Computed values

Boltzmann equation in r2SCAN predicts that orthorhombic SrCa2Co3N3 [Cmmm] (temperature: 300) (remark: without scattering by spins) has a κl,avg (300 K, phonon BTE, r2SCAN) of 26.74 W/m·K, a lattice thermal conductivity along the least conductive direction at room temperature (r2SCAN) of 6.36 W/m·K and a κph anisotropy (most conductive over least conductive direction) at room temperature in r2SCAN of 10.1. Boltzmann equation in r2SCAN predicts that rhombohedral Ba6SrTh(BO3)6 [R-3] (temperature: 300) has a κl,avg (300 K, phonon BTE, r2SCAN) of 0.81 W/m·K, a minimum principal component of κph(300 K) from the BTE at the r²SCAN level of 0.75 W/m·K, a highest-to-lowest directional ratio of lattice thermal conductivity κl at room temperature obtained by solving the BTE with r2SCAN force constants of 1.25, an average phonon broadening relative to mode frequency at room temperature from the BTE with the r2SCAN functional of 5.95 % and a relative coherence contribution to the lattice thermal conductivity at room temperature (BTE, r2SCAN) of 43.70 %.